DFT results

Crystal  Symmetry  System  Method  Remark  E$_b$ (> 0 is attractive) for C$_\text{O}^{+}$ + F$_\text{i}^{-}$ ⇌ (C$_\text{O}$-F$_\text{i}$)$^{0}$ [eV]  E$_b$ (> 0 is attractive) for C$_\text{O}^{2-}$ + F$_\text{i}^{-}$ ⇌ (C$_\text{O}$-F$_\text{i}$)$^{3-}$ [eV]
monoclinic HfO$_2$  P2$_1$/c, monoclinic  fluorine at an interstitial site neighboring carbon substituting for oxygen (F$_\text{i}$–C$_\text{O}$)  DFT (r2SCAN)  C_O–F_i can rearrange into a lower defect; F_i can rearrange into a lower defect  1.84  -0.17